[r²SCAN] amorphous In-Ga oxide (In:Ga = 3:1), Ga atom (bonded to 4 O; 3.67 Å from the defect) at interstitial H (charge -1; as H on metal; nearest metals Ga at 1.7 Å, In at 2.0 Å, Ga at 2.6 Å, In at 3.6 Å and Ga at 3.7 Å) (remark: not checked against measurements; a learned potential made the glass; usually not the lowest form at this charge; without the cell's charged background, about 0.2 eV higher per unit of positive charge; with the core hole its sign may differ): initial-state Ga 1s binding-energy shift (relative to its element's mean in the defect-free film) = 0.10 eV, initial-state Ga 1s binding-energy shift (relative to the same atom without the defect) = -0.10 eV
[r²SCAN] amorphous In-Ga-Zn oxide (In:Ga:Zn = 1:4:1), Ga atom (bonded to 5 O; 2.53 Å from the defect) at interstitial H (charge +1; as a hydroxyl; nearest metals Ga at 2.5 Å, Ga at 2.6 Å, Ga at 2.6 Å, Ga at 3.1 Å and Ga at 3.2 Å) (remark: not checked against measurements; a learned potential made the glass; without the cell's charged background, about 0.2 eV higher per unit of positive charge; with the core hole its sign may differ): initial-state Ga 1s binding-energy shift (relative to its element's mean in the defect-free film) = 0.32 eV, initial-state Ga 1s binding-energy shift (relative to the same atom without the defect) = 0.16 eV